First-principles data

Formula  Symmetry  Method  Remark  Enthalpy of mixing ΔH_mix from the P4/mmm end members TiCrIr6 and TiCrRu6 [meV per atom]
TiCrRu4Ir2  Cmmm, orthorhombic  revTPSS  doubtful: it includes the strain energy of another functional's geometry  -30.88